Calculated properties

* a-InGaZnO4 (cooling rate 270 K/ps), O atom (bonded to 1 In, 1 Ga and 2 Zn at 1.88 to 2.29 Å), non-defective cell, melt-quench realization 2: r2SCAN with semicore states (remark: such values missed their lab check; a learned potential made the glass) nuclear quadrupole coupling constant C_Q of ¹⁷O 3.88 MHz